{"formula": "uncovered (0001) face of ruthenium", "case": "Cl atom (in C3H7Cl2Si; bonded to Si, and to Ru of the surface; one of 2 alike) of reacted Si(nPr)Cl3 (split into C3H7Cl2Si (on Ru) and Cl (on Ru)), surface concentration Γ = 0.99 nm⁻²", "xc": "RPBE ΔSCF on r2SCAN+rVV10 geometries", "remark": "not checked against measurements; other products may be lower", "core-level Cl 2p3/2 binding-energy shift (relative to Cl bonded to Si in gaseous Si(nPr)Cl3, after adding the adsorbate-free surface's work function) [eV]": -2.04}
{"formula": "gaseous PdOCl", "case": "name: chlorooxopalladium", "xc": "binary-encounter-Bethe (BEB) theory on Hartree-Fock orbitals with an ωB97M-V threshold", "remark": "not checked against measurements; its ionization threshold is unsure; Hartree-Fock's electronic state may differ from DFT's", "electron-impact ionization rate coefficient (Maxwellian electrons, kT = 2 eV) [m³/s]": 2e-16, "electron-impact ionization rate coefficient (Maxwellian electrons, kT = 3 eV) [m³/s]": 1.8e-15, "electron-impact ionization rate coefficient (Maxwellian electrons, kT = 5 eV) [m³/s]": 1.2e-14, "electron-impact ionization rate coefficient (Maxwellian electrons, kT = 10 eV) [m³/s]": 6.3e-14}